First-principles data

rhombohedral BaBi2Te4 [#166] was studied in rVV10, where its formation enthalpy equals -0.63 eV per atom.
rhombohedral I3Sc [#148] was studied in HSE06+D3, where its lowest optical-branch frequency at the BZ center (negative for an imaginary mode) equals 40.29 cm^-1.
triclinic Cl5FGaTl [#1] was studied in r2SCAN, where its V/N equals 22.4 Å³/atom.
tetragonal Rh3W [#139] (at a pressure of 5 GPa) was studied in PBEsol+DMFT, where its largest long-lived d-shell local moment in the paramagnetic state equals 0.136 μB, its maximum equal-time d-shell moment equals 1.277 μB and its effective mass enhancement equals 1.149.
Ca2NiPtGa [Imm2] (at 3 GPa) was studied in HSE06, where its density of states within about 0.2 eV of the Fermi energy equals 0.359 states/eV per atom.
Within LDA, W2VSi6 [C222] is found to have a density of states within about 0.2 eV of the Fermi energy of 0.284 states/eV per atom.
Within WC, orthorhombic B2Cr3V [#42] (uniaxial strain ε = +1.6% along [001]) is found to have a density of states within about 0.2 eV of the Fermi energy of 0.835 states/eV per atom.
orthorhombic CN3Ti4 [#47] was studied in HISS, where its density of states within about 0.2 eV of the Fermi energy equals 0.293 states/eV per atom.